[TM] TaW₃N₄ in C2, #5: density of states within about 0.4 eV of the Fermi level = 0.355 states/eV per atom